Simulation summary

Calculations on Ruddlesden-Popper Ba3Zr2S7 (P4_2/mnm, No. 136) with r²SCAN+rVV10 yield a DOS effective mass md* of the conduction band of 0.91 m_0, an electron effective density of states (Nc) at room temperature of 2.2e+19 cm⁻³, an energy offset of the second conduction band from the first of 0.00 eV, a hole effective mass mh* of 4.2 m_0, a valence-band density-of-states effective mass of 5.5 m_0 and a hole effective density of states (Nv) at room temperature of 3.3e+20 cm⁻³.